Computed values

| Formula | Symmetry | Case | Theory | Remark | Result |
|---|---|---|---|---|---|
| LiFeP | P4/nmm | (100) surface, 7.3 Å film | rSCAN | doubtful | N(E) within ~0.2 eV of EF 0.661 states/eV per atom |
| HfVO4 | No. 109 | (110)-oriented surface, slab thickness = 9.5 Å | DFT (PBE) | doubtful | N(E) within ~0.2 eV of EF 0.190 states/eV per atom; spin polarization near the Fermi level 99.95 % |
| rock-salt InN | Fm-3m | (001) surface, 20.9 Å film | DFT (PBEsol) | doubtful | N(E) within ~0.2 eV of EF 0.051 states/eV per atom |
| SrAl2Si2 | No. 164 | - | r2SCAN meta-GGA | - | N(E) within ~0.2 eV of EF 0.090 states/eV per atom |